{"formula": "C4 Si3 Ti1", "sg": "P-4m2", "case": "+2% biaxial strain in the (001) plane", "xc": "PBEsol on HSE06 bands with spin–orbit coupling", "remark": "doubtful", "mobility of electrons along the normal to the strained plane at room temperature [cm2/V·s]": 652.0}